| formula | system | method | remark | harmonic wavenumber [cm-1] |
|---|---|---|---|---|
| (101) surface of α-cristobalite SiO₂ with 4.9 Q³ silanols/nm² | band of the symmetric In-C stretch of CH3 bonded to In (one mode per cell) at the reacting site after the step O-SiMe3* + InMe3 → O-InMe2* + SiMe4 (earlier: SiMe3(NMe2) binds at O-H and loses NMe2 as HNMe2), 1.6 nm² supercell | PBEsol | such values missed their lab check in r2SCAN+rVV10; another conformer than in r2SCAN+rVV10; the product may have lower forms; less sure, as it couples to atoms that were held | 482 |